First-principles data

Calculations on In2HfBr2I4 in C2/m with DFT-HSE06 yield a lattice constant a of 13.54 Å, a lattice constant b of 8.142 Å, a lattice constant c of 8.158 Å, a density of 4.957 g/cm³, a mean distance to the nearest neighbour of 2.892 Å and a β of the conventional cell of 126.8 °.
Calculations on SnCoAu₂ in Fm3̄m with optPBE-vdW (remark: not the ground state; doubtful) yield a net moment of 0.44 μB per atom.
Calculations on BaIrAlO6 in P-31c with N12 yield a volume of 14.1 Å³ per atom.
With AM05, we obtain for HCoOCl in P6₃mc (ferromagnetic alignment) a largest spin moment on one atom of 2.477 μB.
Calculations on Ni₃Pt₃Co₄ in P3m1 with DFT-r2SCAN yield a density of 13.29 g/cm³, a mean distance to the nearest neighbour of 2.494 Å, a lattice constant a of 2.629 Å, a lattice constant c of 20.80 Å and a mean distance from the Pt site to its 12 nearest neighbours of 2.692 Å.
Calculations on CaIn₂O₄ (calcium indium oxide) in Fd3̄m with DFT-r2SCAN yield a bulk modulus of 136 GPa.
With DFT-PBEsol, we obtain for ordered In₀.₇₅Al₀.₂₅Sb₀.₃₇₅As₀.₆₂₅ in R3m (4 GPa) a volume of 27.4 Å³ per atom.
With PET-OMat-S (machine-learned potential), we obtain for NiMn₄Ta₅ in P4/mmm a bulk modulus of 225 GPa.